Relaxed structures from a DFT study of these cases:
- HfCl4 adsorbed on a full inhibitor layer of octylphosphonic acid (bound by OctPO3H2 → PC8H18O3* + ½ H2; 5.4 per nm²) on bare W(110)
- the reaction HfCl4 → HfCl3* + Cl* at a full inhibitor layer of octylphosphonic acid (bound by OctPO3H2 → PC8H18O3* + ½ H2; 5.4 per nm²) on bare W(110)
- the reaction [C8H18O3P]H* + HfCl4 → [C8H18O3P]HfCl3* + HCl at a full inhibitor layer of octylphosphonic acid (bound by OctPO3H2 → PC8H18O3* + ½ H2; 5.4 per nm²) on bare W(110)
- HfCl4 adsorbed on a full inhibitor layer of octylphosphonic acid (bound by OctPO3H2 → PC8H18O3* + ½ H2; 5.4 per nm²), less one molecule per cell, on bare W(110)
- the reaction HfCl4 → HfCl3* + Cl* at a full inhibitor layer of octylphosphonic acid (bound by OctPO3H2 → PC8H18O3* + ½ H2; 5.4 per nm²), less one molecule per cell, on bare W(110)
- the reaction [C8H17O3P]H* + HfCl4 → [C8H17O3P]HfCl3* + HCl at a full inhibitor layer of octylphosphonic acid (bound by OctPO3H2 → PC8H18O3* + ½ H2; 5.4 per nm²), less one molecule per cell, on bare W(110)

They can include metastable forms and reference structures, such as a clean host or a free molecule. Learned potentials proposed many of the starting structures, and made any amorphous part.

A slab (C56Cl4H126HfO21P7W84), relaxed in r2SCAN+rVV10 with the first 42 atoms held:
299
Lattice="12.9382 0 0 -5.9863 11.47 0 0 0 37.5" pbc="T T F"
W 3.862 0.273 6
W 11.586 0.819 6
W 6.373 1.365 6
W 1.159 1.912 6
W 8.883 2.458 6
W 3.669 3.004 6
W -1.545 3.55 6
W 6.179 4.096 6
W 0.965 4.643 6
W 8.69 5.189 6
W 3.476 5.735 6
W -1.738 6.281 6
W 5.986 6.827 6
W 0.772 7.374 6
W 8.497 7.92 6
W 3.283 8.466 6
W -1.931 9.012 6
W 5.793 9.558 6
W 0.579 10.104 6
W -4.635 10.651 6
W 3.09 11.197 6
W 0 0 8.235
W 7.724 0.546 8.235
W 2.51 1.092 8.235
W 10.235 1.639 8.235
W 5.021 2.185 8.235
W -0.193 2.731 8.235
W 7.531 3.277 8.235
W 2.317 3.823 8.235
W 10.042 4.37 8.235
W 4.828 4.916 8.235
W -0.386 5.462 8.235
W 7.338 6.008 8.235
W 2.124 6.554 8.235
W -3.09 7.101 8.235
W 4.635 7.647 8.235
W -0.579 8.193 8.235
W 7.145 8.739 8.235
W 1.931 9.285 8.235
W -3.283 9.832 8.235
W 4.441 10.378 8.235
W -0.772 10.924 8.235
W 3.867 0.287 10.454
W 11.601 0.827 10.452
W 6.376 1.361 10.476
W 1.169 1.928 10.479
W 8.888 2.456 10.469
W 3.676 3.014 10.462
W -1.541 3.551 10.465
W 6.18 4.095 10.47
W 0.971 4.657 10.483
W 8.683 5.187 10.474
W 3.461 5.729 10.47
W -1.739 6.283 10.477
W 5.98 6.826 10.469
W 0.773 7.378 10.491
W 8.473 7.902 10.455
W 3.274 8.452 10.469
W -1.945 9.009 10.471
W 5.795 9.564 10.467
W 0.571 10.093 10.468
W -4.631 10.647 10.463
W 3.094 11.19 10.468
W 0.025 0.008 12.628
W 7.696 0.533 12.616
W 2.516 1.12 12.631
W 10.248 1.608 12.646
W 10.065 4.347 12.644
W 4.849 4.907 12.642
W -0.396 5.494 12.646
W 4.63 7.63 12.572
W -3.318 9.833 12.563
W 4.454 10.356 12.617
W 5.054 2.172 12.655
W -0.173 2.733 12.683
W 7.585 3.243 12.69
W 2.354 3.882 12.686
W 7.343 5.993 12.702
W -3.128 7.092 12.676
W -0.606 8.217 12.681
W 7.104 8.736 12.675
W 1.929 9.298 12.678
W -0.838 10.893 12.677
W 2.134 6.594 12.773
O 10.048 1.601 14.789
O 5.281 2.059 14.845
O 0.003 2.75 14.82
O 7.872 3.06 14.811
O 2.342 3.844 14.819
O 10.13 4.131 14.837
O 7.39 5.775 14.838
O -3.065 6.972 14.786
O 2.021 9.468 14.83
O -0.922 10.971 14.847
O -5.819 11.432 14.821
O 7.37 0.468 14.948
O -0.797 8.084 14.853
O 6.725 8.902 14.949
O 2.206 1.36 15.001
O 5.036 4.663 14.98
O -0.829 5.59 14.969
O 2.312 6.962 14.957
H 1.523 0.623 15.068
H 5.168 3.67 15.081
H -1.462 4.79 15.052
H 1.617 10.947 15.055
H 10.522 0.07 15.156
O 4.792 10.562 15.16
P 5.812 0.714 15.343
P 1.435 2.756 15.333
P 9.327 2.887 15.266
P -1.662 6.924 15.336
P 6.347 10.291 15.444
H 5.968 7.712 15.491
P 6.147 5.584 15.647
P 2.139 8.238 15.756
O 5.441 6.941 15.906
H 0.097 8.343 16.029
H 4.333 8.614 16.564
O 0.862 8.247 16.681
H 6.737 3.805 17.04
C 3.357 8.564 17.024
H -4.427 9.233 17.022
C 5.806 0.804 17.14
C 1.363 2.779 17.124
C 9.335 2.793 17.072
C -1.769 6.954 17.136
H 11.423 2.247 17.202
C 6.413 4.83 17.241
C 6.651 10.336 17.207
H -4.207 10.962 17.215
H 3.505 2.523 17.251
H 0.125 5.928 17.342
H 7.82 0.093 17.396
H 0.965 1.801 17.421
H 5.966 1.857 17.393
H 8.374 2.374 17.389
H 0.62 3.525 17.423
H 9.369 3.821 17.441
H -2.812 6.756 17.393
H -1.576 7.993 17.42
H 3.114 9.574 17.373
H 4.789 0.556 17.463
H 10.309 0.919 17.468
H 8.386 5.583 17.605
C -4.806 10.11 17.559
H 6.307 11.301 17.588
C 10.475 1.981 17.685
H 2.937 4.106 17.737
H 5.431 4.778 17.727
H 6.033 9.571 17.68
H 0.614 10.345 17.712
C 2.708 3.036 17.801
H 3.505 6.571 17.845
H -1.254 5.015 17.935
C -0.817 6.021 17.89
C 0.85 11.404 17.853
C 7.426 5.541 18.129
C 3.37 7.597 18.206
H 7.125 6.582 18.293
H 5.448 7.849 18.624
H 2.406 7.631 18.724
H -2.638 9.093 18.961
C -4.632 9.921 19.064
C 10.575 2.189 19.194
H -0.065 7.531 19.19
C 4.498 7.972 19.158
C 6.932 0.259 19.336
H -0.334 1.495 19.348
H 2.524 1.488 19.273
C 2.707 2.571 19.251
H 7.689 3.748 19.288
C -0.516 6.536 19.289
H 4.853 2.501 19.408
H 10.781 3.249 19.395
H 4.421 9.042 19.397
H 7.782 9.006 19.366
H -2.682 10.802 19.351
H 7.167 1.326 19.457
C 7.579 4.825 19.467
H 1.332 5.454 19.468
C -3.185 9.844 19.543
H 2.959 11.005 19.518
H -5.136 10.739 19.593
H 9.601 1.979 19.655
H 9.684 5.173 19.687
H 5.957 0.108 19.817
H 11.404 0.278 19.751
H 1.865 3.028 19.788
C 11.648 1.343 19.867
H -1.447 6.674 19.856
C 4.001 2.877 19.989
H 1.736 9.837 19.991
H 4.134 3.966 20.051
H 6.657 4.937 20.051
C 0.428 5.633 20.067
C 2.003 10.901 20.05
H -0.039 4.648 20.211
C 8.768 5.307 20.279
H 4.622 6.117 20.253
H 8.687 6.388 20.457
C 4.573 7.194 20.461
H 6.695 7.416 20.7
H 3.657 7.352 21.044
H -1.005 8.945 20.999
C -3.093 9.502 21.027
H -3.509 8.498 21.183
H 3.922 1.191 21.315
C 11.843 1.656 21.346
H 1.311 7.186 21.255
C 5.786 7.616 21.281
H 0.94 0.975 21.395
C 4.048 2.279 21.388
H 8.953 3.499 21.431
C 0.824 6.213 21.416
H 5.759 8.705 21.422
H 6.197 2.264 21.529
H -0.864 2.723 21.462
C 2.193 11.303 21.505
H 8.48 0.888 21.551
C 8.915 4.582 21.609
H 2.645 5.086 21.621
C -1.685 9.553 21.61
H -3.741 10.181 21.595
H -1.303 10.581 21.557
H 4.182 10.51 21.71
H -1.893 4.792 21.786
H 10.903 1.489 21.887
H 6.729 11.234 21.9
C 0.02 0.833 21.978
H 3.193 2.643 21.973
H -0.079 6.424 22.005
H 1.23 11.242 22.026
C 5.339 2.591 22.131
H 5.443 3.68 22.231
H 8.019 4.754 22.22
C 1.75 5.31 22.216
H 2.914 9.398 22.194
C 3.219 10.453 22.237
H 1.254 4.344 22.386
C 10.15 5.013 22.382
H 5.933 5.856 22.513
H -2.803 6.104 22.502
C 5.906 6.947 22.64
H 8.038 7.117 22.852
H -1.97 8.028 23.091
H 0.5 8.662 23.079
C -1.633 9.07 23.056
H 5.008 7.158 23.232
H 2.374 0.525 23.383
H 5.33 0.86 23.398
C 0.311 1.178 23.433
H 2.68 6.859 23.376
C 7.139 7.397 23.413
C 5.418 1.948 23.509
H 0.532 2.25 23.515
H 7.148 8.492 23.465
H 10.308 3.272 23.637
C 2.171 5.903 23.554
H 9.728 0.438 23.731
H 7.582 1.995 23.67
C -0.249 9.181 23.683
H -2.355 9.64 23.652
C 3.415 10.862 23.69
C 10.276 4.362 23.751
H 3.99 4.748 23.792
H 0.06 10.226 23.766
H 5.403 10.029 23.946
C 1.476 0.369 23.988
H 12.347 1.009 24.036
H -0.515 4.556 23.978
H -4.737 10.769 23.977
H 4.552 2.259 24.104
H 1.277 6.143 24.141
C 6.703 2.296 24.246
H 2.449 10.829 24.207
H 9.375 4.578 24.336
C 3.075 4.971 24.347
H 6.775 3.374 24.411
H 4.097 8.936 24.41
C 4.417 9.981 24.42
H 2.571 4.022 24.549
C -1.43 4.838 24.506
H -1.43 5.928 24.605
H -0.225 8.75 24.686
H 7.185 5.724 24.791
C 7.201 6.817 24.818
H 1.717 0.646 25.015
H 6.76 1.807 25.221
H 3.365 5.402 25.307
H 8.106 7.125 25.345
H 6.342 7.143 25.411
H -1.378 4.413 25.508
H 4.536 10.281 25.461
Cl 10.238 1.767 26.435
Cl 0.89 2.876 26.88
Cl 6.938 10.695 27.234
Hf 12.205 1.392 27.597
Cl 11.825 1.708 29.848

A slab (C56H126O21P7W84), relaxed in r2SCAN+rVV10 with the first 42 atoms held:
294
Lattice="12.9382 0 0 -5.9863 11.47 0 0 0 32.5" pbc="T T F"
W 3.862 0.273 6
W 11.586 0.819 6
W 6.373 1.365 6
W 1.159 1.912 6
W 8.883 2.458 6
W 3.669 3.004 6
W -1.545 3.55 6
W 6.179 4.096 6
W 0.965 4.643 6
W 8.69 5.189 6
W 3.476 5.735 6
W -1.738 6.281 6
W 5.986 6.827 6
W 0.772 7.374 6
W 8.497 7.92 6
W 3.283 8.466 6
W -1.931 9.012 6
W 5.793 9.558 6
W 0.579 10.104 6
W -4.635 10.651 6
W 3.09 11.197 6
W 0 0 8.235
W 7.724 0.546 8.235
W 2.51 1.092 8.235
W 10.235 1.639 8.235
W 5.021 2.185 8.235
W -0.193 2.731 8.235
W 7.531 3.277 8.235
W 2.317 3.823 8.235
W 10.042 4.37 8.235
W 4.828 4.916 8.235
W -0.386 5.462 8.235
W 7.338 6.008 8.235
W 2.124 6.554 8.235
W -3.09 7.101 8.235
W 4.635 7.647 8.235
W -0.579 8.193 8.235
W 7.145 8.739 8.235
W 1.931 9.285 8.235
W -3.283 9.832 8.235
W 4.441 10.378 8.235
W -0.772 10.924 8.235
W 3.868 0.287 10.454
W 11.601 0.828 10.452
W 6.376 1.361 10.477
W 1.17 1.928 10.479
W 8.888 2.456 10.469
W 3.676 3.014 10.463
W -1.541 3.551 10.464
W 6.18 4.095 10.471
W 0.971 4.658 10.483
W 8.683 5.188 10.475
W 3.461 5.729 10.47
W -1.739 6.283 10.477
W 5.98 6.826 10.47
W 0.773 7.378 10.49
W 8.473 7.902 10.455
W 3.274 8.452 10.469
W -1.945 9.009 10.471
W 5.796 9.564 10.466
W 0.571 10.093 10.468
W -4.63 10.647 10.463
W 3.094 11.19 10.468
W 0.025 0.007 12.627
W 7.697 0.533 12.616
W 2.517 1.12 12.631
W 10.248 1.608 12.645
W 10.065 4.347 12.642
W 4.85 4.908 12.643
W -0.396 5.494 12.646
W 4.631 7.63 12.572
W -3.317 9.833 12.564
W 4.454 10.356 12.614
W 5.055 2.171 12.657
W -0.173 2.733 12.681
W 7.586 3.244 12.69
W 2.353 3.882 12.686
W 7.344 5.993 12.701
W -3.127 7.094 12.676
W -0.605 8.217 12.68
W 7.105 8.736 12.674
W 1.929 9.298 12.676
W -0.837 10.893 12.678
W 2.135 6.594 12.771
O 10.051 1.6 14.789
O 0.001 2.749 14.822
O 7.873 3.059 14.816
O 2.341 3.847 14.822
O 10.131 4.132 14.839
O 7.395 5.775 14.842
O -3.066 6.976 14.79
O 2.024 9.471 14.832
O -5.815 11.432 14.823
O 5.285 2.059 14.853
O -0.793 8.085 14.858
O -0.918 10.97 14.854
O 7.375 0.467 14.952
O 2.207 1.361 15.002
O 5.04 4.664 14.99
O -0.832 5.589 14.972
O 2.309 6.963 14.963
O 6.726 8.902 14.956
H 1.521 0.624 15.065
H 5.178 3.67 15.083
H -1.47 4.79 15.051
H 1.621 10.944 15.053
H 10.53 0.076 15.159
O 4.797 10.567 15.179
P 5.818 0.713 15.345
P 1.434 2.757 15.329
P 9.329 2.887 15.263
P -1.662 6.924 15.335
P 6.351 10.293 15.447
H 5.973 7.715 15.496
P 6.153 5.586 15.65
P 2.139 8.241 15.756
O 5.448 6.942 15.916
H 0.096 8.344 16.028
H 4.333 8.615 16.56
O 0.861 8.255 16.684
H 6.74 3.807 17.047
C 3.359 8.567 17.023
H -4.419 9.225 17.025
C 5.818 0.805 17.146
C 1.362 2.778 17.122
C 9.343 2.79 17.071
C -1.766 6.955 17.136
H 11.428 2.233 17.182
H 3.504 2.53 17.244
C 6.422 4.834 17.246
C 6.667 10.34 17.21
H -4.189 10.954 17.205
H 0.128 5.932 17.336
H 7.83 0.091 17.4
H 0.969 1.797 17.417
H 5.98 1.859 17.394
H 8.382 2.376 17.392
H 0.616 3.52 17.422
H 9.386 3.818 17.442
H -2.809 6.756 17.396
H -1.574 7.995 17.419
H 3.119 9.577 17.373
H 4.8 0.561 17.471
H 10.31 0.91 17.457
H 8.402 5.574 17.598
C -4.791 10.108 17.558
H 6.329 11.308 17.588
C 10.484 1.972 17.673
H 2.931 4.11 17.734
H 5.443 4.789 17.738
H 6.046 9.579 17.689
H 0.622 10.346 17.724
C 2.706 3.039 17.796
H 3.507 6.573 17.842
H -1.246 5.018 17.936
C -0.811 6.025 17.887
C 0.86 11.405 17.86
C 7.445 5.542 18.127
C 3.375 7.599 18.204
H 7.153 6.586 18.287
H 5.455 7.843 18.613
H 2.412 7.634 18.726
H -2.622 9.093 18.964
C -4.612 9.929 19.064
C 10.596 2.181 19.18
C 2.708 2.571 19.245
H -0.053 7.537 19.181
C 4.508 7.971 19.151
C 6.948 0.265 19.343
H -0.313 1.485 19.326
H 2.53 1.486 19.264
H 7.702 3.752 19.29
C -0.504 6.542 19.284
H -2.659 10.804 19.345
H 4.854 2.507 19.402
H 10.805 3.241 19.377
H 4.436 9.042 19.387
H 7.798 9.017 19.373
H 7.187 1.333 19.458
C 7.599 4.831 19.467
H 1.346 5.464 19.459
C -3.165 9.849 19.541
H 2.974 11.006 19.525
H 9.625 1.974 19.65
H -5.112 10.752 19.589
H 11.427 0.27 19.74
H 9.707 5.164 19.683
H 5.973 0.12 19.827
C 11.671 1.336 19.849
H 1.864 3.022 19.783
H -1.433 6.681 19.856
C 4.001 2.88 19.983
H 4.131 3.969 20.045
H 1.749 9.845 20.011
H 6.679 4.95 20.053
C 0.443 5.641 20.06
C 2.019 10.909 20.061
H -0.021 4.654 20.205
C 8.794 5.306 20.277
H 4.629 6.12 20.251
H 8.72 6.387 20.456
C 4.586 7.197 20.456
H 6.709 7.408 20.683
H 3.673 7.361 21.043
H -0.989 8.946 20.998
C -3.074 9.513 21.027
H 1.324 7.196 21.246
H -3.495 8.511 21.187
H 3.927 1.192 21.307
C 11.868 1.661 21.324
C 5.805 7.617 21.268
H 0.966 0.98 21.409
C 4.05 2.281 21.381
H -0.837 2.729 21.429
H 8.965 3.494 21.423
C 0.84 6.222 21.408
H 5.784 8.707 21.403
H 8.5 0.91 21.548
H 6.198 2.274 21.519
C 2.216 11.322 21.512
C 8.936 4.576 21.605
H 2.668 5.105 21.614
C -1.666 9.557 21.609
H -3.717 10.198 21.594
H -1.279 10.583 21.556
H 4.21 10.541 21.708
H -1.87 4.77 21.781
H 10.925 1.503 21.864
H 6.747 11.245 21.913
C 0.037 0.846 21.979
H 3.193 2.642 21.966
H -0.062 6.43 21.998
H 1.257 11.262 22.041
C 5.34 2.598 22.122
H 5.44 3.687 22.221
H 8.042 4.752 22.217
C 1.771 5.323 22.208
H 2.954 9.429 22.222
C 3.254 10.486 22.246
H 1.28 4.354 22.376
C 10.176 4.989 22.382
H 5.942 5.861 22.507
H -2.768 6.078 22.52
C 5.928 6.953 22.629
H 8.063 7.104 22.814
H -1.953 8.032 23.09
H 0.517 8.664 23.079
C -1.615 9.074 23.055
H 5.038 7.177 23.229
H 5.343 0.868 23.389
C 0.291 1.22 23.433
H 2.7 6.873 23.366
C 7.174 7.391 23.387
H 7.194 8.486 23.439
H 2.353 0.556 23.51
C 5.423 1.956 23.499
H 0.53 2.288 23.489
C 2.186 5.92 23.546
H 10.312 3.225 23.603
H 9.759 0.498 23.713
H 7.585 2.019 23.651
C 10.301 4.313 23.74
C -0.231 9.183 23.683
H -2.337 9.645 23.651
C 3.466 10.915 23.692
H 3.994 4.749 23.794
H 0.08 10.227 23.767
H -0.488 4.495 23.931
H 5.464 10.096 23.893
H 12.306 1.086 24.011
H -4.797 10.81 24.04
C 1.418 0.41 24.059
H 4.556 2.262 24.095
H 1.29 6.167 24.126
C 6.708 2.312 24.233
H 2.51 10.869 24.226
H 9.408 4.536 24.335
C 3.084 4.99 24.35
H 6.771 3.391 24.398
C 4.502 10.064 24.413
C -1.39 4.75 24.494
H 4.185 9.018 24.453
H 2.571 4.048 24.567
H -1.386 5.833 24.646
H -0.208 8.751 24.685
H 7.228 5.715 24.759
C 7.251 6.807 24.79
H 1.593 0.694 25.099
H 6.773 1.822 25.206
H 3.383 5.434 25.301
H 8.165 7.107 25.305
H 6.401 7.135 25.394
H 4.665 10.402 25.438
H -1.316 4.274 25.474

A slab (C56H126O21P7W84), relaxed in r2SCAN+rVV10 with the first 42 atoms held:
294
Lattice="12.9382 0 0 -5.9863 11.47 0 0 0 32.5" pbc="T T F"
W 3.862 0.273 6
W 11.586 0.819 6
W 6.373 1.365 6
W 1.159 1.912 6
W 8.883 2.458 6
W 3.669 3.004 6
W -1.545 3.55 6
W 6.179 4.096 6
W 0.965 4.643 6
W 8.69 5.189 6
W 3.476 5.735 6
W -1.738 6.281 6
W 5.986 6.827 6
W 0.772 7.374 6
W 8.497 7.92 6
W 3.283 8.466 6
W -1.931 9.012 6
W 5.793 9.558 6
W 0.579 10.104 6
W -4.635 10.651 6
W 3.09 11.197 6
W 0 0 8.235
W 7.724 0.546 8.235
W 2.51 1.092 8.235
W 10.235 1.639 8.235
W 5.021 2.185 8.235
W -0.193 2.731 8.235
W 7.531 3.277 8.235
W 2.317 3.823 8.235
W 10.042 4.37 8.235
W 4.828 4.916 8.235
W -0.386 5.462 8.235
W 7.338 6.008 8.235
W 2.124 6.554 8.235
W -3.09 7.101 8.235
W 4.635 7.647 8.235
W -0.579 8.193 8.235
W 7.145 8.739 8.235
W 1.931 9.285 8.235
W -3.283 9.832 8.235
W 4.441 10.378 8.235
W -0.772 10.924 8.235
W 8.479 7.905 10.447
W 3.868 0.292 10.462
W 11.6 0.825 10.471
W 6.37 1.356 10.484
W 1.157 1.923 10.491
W 8.884 2.451 10.471
W 3.662 3.01 10.451
W -1.541 3.553 10.468
W 6.179 4.086 10.459
W 0.96 4.649 10.48
W 8.689 5.186 10.47
W 3.462 5.744 10.481
W -1.74 6.286 10.479
W 5.976 6.814 10.46
W 0.78 7.375 10.483
W 3.285 8.465 10.475
W -1.934 9.012 10.47
W 5.796 9.557 10.466
W 0.577 10.099 10.469
W -4.62 10.664 10.454
W 3.097 11.19 10.46
W 2.506 1.107 12.641
W 10.228 1.646 12.62
W 10.055 4.362 12.642
W 4.829 4.87 12.6
W -0.403 5.489 12.643
W 7.166 8.742 12.558
W 1.953 9.276 12.643
W -3.307 9.84 12.572
W 7.704 0.526 12.657
W 5.037 2.165 12.704
W -0.184 2.744 12.707
W 7.551 3.277 12.669
W 2.336 3.855 12.668
W 7.323 6.013 12.686
W 2.122 6.577 12.719
W -3.133 7.095 12.68
W 4.683 7.629 12.668
W -0.589 8.214 12.675
W 4.47 10.381 12.651
W -0.811 10.875 12.706
W -5.975 11.463 12.678
O 7.487 0.589 14.817
O 5.255 1.983 14.756
O 7.733 3.26 14.789
O 7.099 5.988 14.848
O -3.07 6.963 14.792
O -0.825 8.109 14.85
O -0.741 10.928 14.8
O 12.873 0.001 14.868
O 9.853 1.722 14.925
O 0.019 2.829 14.894
O 2.399 3.835 14.852
O 10.097 4.197 14.937
O 4.851 4.849 14.903
O 4.939 7.41 14.886
O 2.306 9.366 14.902
O 4.508 10.538 14.883
H 9.163 1.013 15.002
O -0.793 5.63 15.009
H 3.186 9.863 15.008
H 1.418 0.653 15.128
O 2.134 1.348 15.085
H 3.898 4.7 15.142
H -1.364 4.814 15.117
P 5.997 0.719 15.238
O 2.188 6.839 15.154
P 5.686 6.143 15.339
P 1.449 2.784 15.397
P 9.126 3.119 15.35
P -1.672 6.942 15.351
H 5.852 8.503 15.388
P 5.857 10.639 15.605
P 2.121 8.136 15.895
H 0.041 8.481 15.889
O 6.42 9.201 15.864
O 0.779 8.449 16.616
C 5.923 0.877 17.028
H 4.269 8.324 16.973
H 11.797 0.958 17.148
C 8.938 2.87 17.122
C 5.637 6.214 17.131
C -1.803 6.993 17.148
H 8.755 1.793 17.214
H 6.179 1.922 17.232
H 3.611 2.643 17.222
C 1.466 2.895 17.197
C 5.611 11.356 17.24
H 4.862 0.766 17.279
C 3.237 8.49 17.263
H 8.006 3.352 17.411
H 3.066 4.293 17.42
H 4.573 6.212 17.387
H -2.815 6.643 17.378
H 6.02 7.209 17.385
H -1.776 8.055 17.416
H 3.109 9.569 17.407
H 0.726 3.644 17.496
H 0.238 6.388 17.537
H 4.55 11.253 17.493
H 1.817 11.419 17.533
H 1.131 1.927 17.586
H 11.035 3.001 17.687
C 2.857 3.261 17.724
H 6.008 4.165 17.691
H -0.95 5.14 17.83
H 7.428 5.213 17.767
H 0.431 10.388 17.787
C -0.759 6.21 17.942
C 0.778 11.418 17.889
C 6.354 5.167 17.97
C 10.05 3.279 18.079
H -5.405 10.804 18.07
H 10.052 4.369 18.184
H 6.271 9.628 18.329
C 6.471 10.703 18.321
H 2.897 6.701 18.448
C 2.88 7.792 18.572
H 1.851 8.046 18.842
H 3.519 1.048 19.172
C 3.026 3.14 19.237
C 6.712 0.391 19.342
H 9.898 1.543 19.329
H 7.074 1.424 19.41
C 9.801 2.63 19.436
C 6.069 5.429 19.448
C -0.785 6.581 19.418
H 4.848 7.92 19.436
H 4.022 3.522 19.491
H -0.554 7.65 19.522
H 4.982 5.508 19.571
H 5.663 0.425 19.662
H 1.885 1.358 19.728
H 8.755 2.803 19.708
H 6.469 6.415 19.718
C 3.822 8.194 19.7
C 6.213 11.267 19.709
H -0.415 0.845 19.753
C 2.918 1.723 19.793
H 2.309 3.793 19.75
H -1.801 6.453 19.813
H 3.817 9.286 19.797
H 1.212 5.957 19.916
H 5.132 11.279 19.903
H 2.572 10.999 20.031
H 6.343 3.386 20.093
H 0.009 4.696 20.06
C 0.187 5.761 20.251
H 1.171 9.962 20.265
C 1.512 11.005 20.319
H -1.213 2.848 20.402
C 6.583 4.398 20.445
H 7.676 4.45 20.515
C 10.674 3.104 20.587
H -4.98 10.339 20.552
H 10.633 4.198 20.655
H 6.474 9.451 20.816
C 6.898 10.462 20.801
H 3.43 6.475 20.927
C 3.448 7.567 21.033
C 3.395 1.628 21.241
H -1.741 11.131 21.152
H 4.381 2.105 21.322
H 2.422 7.859 21.292
H -3.43 11.146 21.588
C 7.357 0.059 21.739
H 4.873 4.509 21.73
C 0.082 6.016 21.747
C 3.502 0.199 21.753
H 7.716 1.093 21.766
H 10.216 1.402 21.815
C 5.964 4.613 21.821
H 2.725 2.21 21.889
C 10.215 2.496 21.906
H 5.4 7.613 21.933
H 6.291 0.108 21.988
H 0.328 7.064 21.965
H 9.168 2.779 22.07
H 6.138 5.649 22.135
H -0.961 5.883 22.063
H 0.291 0.609 22.175
C 4.381 7.941 22.175
C 6.757 11.093 22.179
H 0.738 4.054 22.312
H 2.022 5.245 22.285
H 4.432 9.032 22.266
H 5.694 11.283 22.38
H 6.392 2.641 22.59
C 0.973 5.096 22.57
H 3.175 10.762 22.628
H 1.803 9.674 22.753
C 2.093 10.732 22.813
C 6.456 3.684 22.922
H -0.869 2.578 23.003
C 11.028 2.901 23.125
H 7.517 3.879 23.122
H -0.835 9.816 23.08
H -4.546 10.059 23.117
C 3.88 0.097 23.227
H -1.885 3.995 23.198
H 6.844 9.268 23.309
C 7.331 10.249 23.306
H 4.711 0.781 23.436
H 3.873 6.252 23.406
H -2.518 9.44 23.422
C 3.952 7.341 23.506
C -1.717 10.151 23.635
H 2.941 7.695 23.746
H 3.042 0.449 23.841
H 4.609 3.594 23.994
C 0.821 5.282 24.073
H 8.041 0.859 24.238
C 5.652 3.857 24.204
C 1.804 11.265 24.209
H 10.427 1.226 24.318
H -0.233 5.156 24.342
H 1.081 6.313 24.339
C 10.468 2.317 24.415
H 5.884 7.274 24.445
H 0.726 11.203 24.394
H 9.429 2.647 24.531
H 5.65 4.918 24.476
H 1.455 3.278 24.595
H 0.671 0.426 24.653
H 2.738 4.484 24.685
C 4.884 7.671 24.663
H 5.002 8.758 24.732
H -1.487 10.082 24.7
C 7.174 10.896 24.676
C 1.676 4.312 24.874
H 6.108 11.053 24.881
H 6.121 1.965 25.156
H 3.632 10.597 25.166
H 2.288 9.468 25.319
C 2.55 10.529 25.31
C 6.159 3.033 25.377
H -0.64 2.356 25.577
H 7.195 3.284 25.617
H -4.067 9.944 25.627
C 11.263 2.692 25.657
H -1.66 3.775 25.802
H 7.35 9.081 25.846
C -5.139 10.075 25.795
H 1.509 4.411 25.949
H 4.291 6.038 25.965
C 4.391 7.125 25.996
H 3.41 7.536 26.245
H 5.56 3.208 26.273
H 2.321 10.937 26.296
H 10.835 2.242 26.555
H 5.073 7.375 26.812
H -5.27 10.552 26.768
